[HSE06] PbZrO3 (P4/nmm): theoretical bandgap energy = 3.67 eV
[HSE06] Ga3N6Na (Pmn21): theoretical bandgap energy = 3.31 eV
[HSE06] As2O8Pb3 (P21/c): theoretical bandgap energy = 4.72 eV
[r2SCAN] Al8Cu11Ni (R-3m): theoretical bandgap energy = 0.00 eV
[HSE06] Bi2S12Ta3V3 (Amm2): theoretical bandgap energy = 0.17 eV
[r2SCAN] Bi3Ge3LaS3Se9 (R3c): theoretical bandgap energy = 1.72 eV
[HSE06] BiCs2O6V (Pnma): theoretical bandgap energy = 2.73 eV
[HSE06] Gd2CF2 (P-3m1): theoretical bandgap energy = 1.85 eV
[HSE06] NaNbTe2 (P63/mmc): theoretical bandgap energy = 0.81 eV
[HSE06] ordered LiTa0.5Nb0.5O2 (Pmma): theoretical bandgap energy = 2.53 eV
[HSE06] Al4O9Rh2 (P63/mmc): theoretical bandgap energy = 4.02 eV
[HSE06] MoO11Sn4 (P-1): theoretical bandgap energy = 3.34 eV
[HSE06] ordered Cs0.75Rb0.125Na0.125Pb (Pa-3): theoretical bandgap energy = 1.31 eV
[HSE06] Se3Sr (Pca21): theoretical bandgap energy = 1.28 eV
[r²SCANh] Ga2Se3 (C2/m): theoretical bandgap energy = 0.29 eV [experimental value: Ga2Se3 (β, Cc): band gap = 1.96 eV (300 K, indirect, electroabsorption)]
[r²SCAN+rVV10] RbY4BiTe4 (R3m): theoretical bandgap energy = 0.00 eV
[r²SCANh] BaO6Ta2 (C2/m): theoretical bandgap energy = 5.40 eV [experimental value: BaO6Ta2 (orthorhombic): band gap = 4.1 eV]
[r²SCAN+U+rVV10] FeSb2C6O6F12 (P4/mnc): theoretical bandgap energy = 5.53 eV
[HSE06] ordered CdTe0.5S0.5 (P-4m2): theoretical bandgap energy = 1.34 eV
[HSE06] La4O5Te (I-4m2): theoretical bandgap energy = 2.08 eV
[r2SCAN] Pd5Au2O8 (C2/m): theoretical bandgap energy = 0.18 eV
[r2SCAN] stannite-type CuGaS4Zn2: theoretical bandgap energy = 1.75 eV
[r2SCAN] Cd2Cs2Hg15 (R-3m): theoretical bandgap energy = 0.00 eV
[DD-r²SCANH with spin-orbit coupling] Ga2O5Zn2 (Cm): theoretical bandgap energy = 4.84 eV